DFT results

[MACE-MPA-0 (machine-learned potential)] tetragonal AcInOTe2 (P4/nmm) (remark: without LO-TO splitting): highest zone-center phonon frequency = 392 cm⁻¹